compound & symmetry & functional & bare Drude plasma energy [eV] & smallest principal value of unscreened ħω_p [eV] & energy of the lowest-lying plasmon [eV] & α$_s$ (opaque sample) [%] & visible light transmittance of a 10 nm film [%] & spectral extent of optical hyperbolicity [eV] \\
\hline
Pd$_3$PtGe$_4$ & #6 & r2SCAN meta-GGA & 4.86 & 4.36 & 17.88 & 42 & 20 & 0.00 \\